Computed values

gas-phase reaction between ReCl5 and SiCl2 yielding the insertion product Re(SiCl3)Cl4 by ωB97X-D3(BJ) -> Re-Cl distance (reacting bond in the first reactant) 2.29 Å, Re-Cl Mayer bond order (reacting bond in the first reactant) 1.04, Hirshfeld charge on the Re in the first reactant 0.46 e
the gas-phase ligand exchange ReCl5 + Zn(C2H5)2 → Re(C2H5)Cl4 + Zn(C2H5)Cl by ωB97X-D3(BJ) -> Re-Cl distance (reacting bond in the first reactant) 2.29 Å, Re-Cl Mayer bond order (reacting bond in the first reactant) 1.04, Hirshfeld charge on the Re in the first reactant 0.46 e, Zn-C distance (reacting bond in the second reactant) 1.96 Å, Zn-C Mayer bond order (reacting bond in the second reactant) 0.97, Hirshfeld charge on the Zn in the second reactant 0.48 e